{"compound": "a shorted capacitor of polar (Pca21) HfO2 (001) between Si-ended MoSi2(001) electrodes", "system": "8 cation planes thick, tetragonal MoSi2 strained to fit the film, abrupt single-domain model, polarization counted from cubic fluorite", "method": "r2SCAN+rVV10", "remark": "not checked against measurements", "polarisation along the film normal at mid-thickness as a proportion of its bulk value [%]": 114}
{"compound": "Σ17 (410)[001] symmetric tilt grain boundary in rock-salt HfN", "method": "PBEsol + Landauer transport", "remark": "the same calculation in r2SCAN missed its lab check on pure metals' clean boundaries", "RA [fΩ m²]": 1.50, "average reflection probability R [%]": 62.1, "Landauer–Büttiker conductance per unit area [×10¹⁵ S/m²]": 0.4140}
{"compound": "Al", "space_group": "Fm3̄m, no. 225", "system": "free-standing (111) nanofilm (thickness 0.69 nm), 3-atomic-layer slab, ordered N adsorption on the top side at a coverage of 7.3 × 10¹⁴ atoms/cm², conduction along [101̄] at 300 K", "method": "PBEsol on rescaled r2SCAN geometries", "remark": "not checked against measurements", "width-normalized ballistic conductance at ΔEF = -0.2 eV [G₀/nm]": 7.58, "width-normalized ballistic conductance at ΔEF = -0.1 eV [G₀/nm]": 7.65, "width-normalized ballistic conductance at ΔEF = +0.1 eV [G₀/nm]": 6.93, "width-normalized ballistic conductance at ΔEF = +0.2 eV [G₀/nm]": 7.36}
{"compound": "Si-O bond breaking by NH₂O⁻(aq) in SiO₂ modeled as a SiF₃-OSiH₃ cluster", "system": "microsolvated by 3 extra waters, 1 mol/L etchant, associative route", "method": "B3LYP-D4/C-PCM", "remark": "this method missed its lab check", "free energy rise between the two structures that determine the ωB97M-V barrier (25 °C) [kJ mol⁻¹]": 54.2}
{"compound": "gas-phase addition pathway from MoO₂Br₂ + BH₃ to MoH(O)(BH₂O)Br₂", "method": "transition-state theory with Eckart tunneling on PBE0-D3(BJ)//ωB97X-D3(BJ)", "remark": "not checked against measurements; in ωB97M-V at 300 °C it's limited by collisions, so only an upper bound; overstated, as the saddle lies below the reactants; may be far slower at low pressure", "log10 of the high-pressure-limit rate constant (cm³ molecule⁻¹ s⁻¹) at 100 °C": -9.2, "log10 of the high-pressure-limit rate constant (cm³ molecule⁻¹ s⁻¹) at 200 °C": -9.2, "log10 of the high-pressure-limit rate constant (cm³ molecule⁻¹ s⁻¹) at 300 °C": -9.1, "log10 of the high-pressure-limit rate constant (cm³ molecule⁻¹ s⁻¹) at 400 °C": -9.2}
{"compound": "(La, Sc) co-substituted perovskite SrTiO₃ (1 La on Sr sites and 1 Sc on Ti sites per 8 formula units)", "system": "one quasi-random cell, stress-free, space group R3, pseudocubic axes a ≤ b ≤ c", "method": "DFT-PBEsol", "remark": "not checked against measurements", "lattice constant a [angstrom]": 3.912, "cell parameter along the b axis [angstrom]": 3.912, "unit-cell dimension c [angstrom]": 3.912, "volume per f.u. [Å³]": 59.89, "average cation–anion–cation bond angle between linked octahedra [°]": 166.1, "greatest deviation of any interaxial angle from 90° [°]": 0.1}
{"compound": "amorphous In-Ga-Zn oxide (In:Ga:Zn = 2:1:1)", "system": "O atom (bonded to 2 Ga and 2 Zn; 3.52 Å from the defect) at interstitial H (charge +1; as a hydroxyl; nearest metals Ga at 2.3 Å, In at 2.4 Å, Ga at 2.5 Å, Ga at 2.8 Å and In at 3.0 Å)", "method": "DFT-r2SCAN", "remark": "such values missed their lab check; a learned potential made the glass; the sign means little, as η is near 1", "¹⁷O C_Q [MHz]": -2.94, "asymmetry ηQ of the quadrupole coupling tensor": 0.97}
{"compound": "surface step MoO₂(C₂H₅)F* + H* → MoO₂F* + C₂H₆* on the (110) face of molybdenum", "method": "r2SCAN+rVV10//rev-vdW-DF2", "remark": "this method puts whole depositions too far uphill", "energy of reaction with all species adsorbed separately [eV]": 0.36}
{"compound": "fourth transition state in the aqueous cleavage of the Si-O bond of SiF3-OB(OH)3⁻ (a cluster model of borosilicate glass) by water (helped by H3PO4)", "system": "3 further explicit waters, etchant at 1 mol/L, associative path; at this point: Si-O forms", "method": "B3LYP-D4/C-PCM", "silicon–oxygen separation along the bond to the leaving group [angstrom]": 1.807, "modulus of the imaginary frequency ωi [cm⁻¹]": 72, "forming Si–O bond distance [angstrom]": 2.976, "angle between the incoming and leaving groups at the reaction center [°]": 82}
{"compound": "amorphous SiOₓ (x = 1.5) containing one interstitial In atom", "system": "mean of per-cell minimum-energy sites", "method": "PBEsol on r2SCAN geometries", "remark": "not checked against measurements; the glass is a bond-switching model", "donor level (0/+) above Ev [eV]": 1.86}
{"compound": "hydroxylated monoclinic HfO₂(1̄11) slab carrying 2.3 bridging and 2.3 terminal OH groups per square nanometer", "system": "band of the bend of OH bonded to two Hf (mixed with the Hf-O stretch of OH bonded to two Hf; the 4th highest in wavenumber of 5 such; one mode per cell) at the reacting site after the step O-H* + HfBr4 → O-HfBr3* + HBr, 1.3 nm² surface cell", "method": "rev-vdW-DF2", "remark": "not checked against measurements; the product may have lower forms; less sure, as it couples to atoms that were held", "IR band intensity per simulation cell (electric field along the surface normal) [km/mol]": 0.2}
{"compound": "low quartz (O₂Si)", "system": "Al incorporated on the Si sublattice, charge +1, spin 1, about C2 symmetry, nucleus: Si with 4 O at 1.60 to 1.61 Å, 3.73 Å from the atom with the most spin, mean of 2 alike", "method": "DD-PBE0 on HSE06 geometries", "remark": "HSE06, which gave the structure, may spread the hole too far", "N↑ − N↓ in the atom's Voronoi cell [electrons]": 0.000}
{"compound": "gaseous TiCl3(OPh)⁻", "system": "doublet, anion of: trichloro(phenoxo)titanium", "method": "ωB97X-D3(BJ)", "Ti Hirshfeld charge [e]": 0.35, "Hirshfeld (stockholder) charge of each Cl atom [e]": -0.32, "Hirshfeld charge on the phenoxo ligand [e]": -0.38, "Hirshfeld spin population ρ_spin(Ti)": 0.89, "Hirshfeld atomic spin population of each Cl": 0.01, "Hirshfeld spin population on the phenoxo ligand": 0.01}
{"compound": "amorphous InGaZnO4 of low density (5.53 g/cm³)", "system": "O atom (neighbours Ga at 1.81 Å (which has 4 O), Zn at 1.88 Å (4 O), Zn at 1.95 Å (4 O)), defect-free, quenched sample 6", "method": "HSE06 ΔSCF on r2SCAN geometries", "remark": "not checked against measurements; a learned potential made the glass", "ΔBE(O 1s) relative to the O mean in the defect-free film [eV]": -0.41}
{"compound": "the reaction CHCHCHCHC* + O* → CCHCHCHC* + OH* on Ru(10-15)", "method": "rev-vdW-DF2", "remark": "not checked against measurements", "energy of reaction with all species adsorbed separately [eV]": -0.33}
{"compound": "host Zn-O bond close to the interface of an amorphous HfO₂ film on amorphous InGa₃Zn₂O₈", "system": "0.3 Å into the amorphous HfO2 from interface 1, total charge 0, reaction: Zn-O + H2 → Zn-H + H-O", "method": "DFT-HSE06", "remark": "one path at one site in one model; the bonds that change differ from those named; an end point may not be fully relaxed; may include a change elsewhere in the stack; the end differs between HSE06 and r2SCAN; not checked against measurements", "reverse reaction barrier [eV]": 0.47, "energy change of the reaction (products minus reactants) [eV]": -0.41}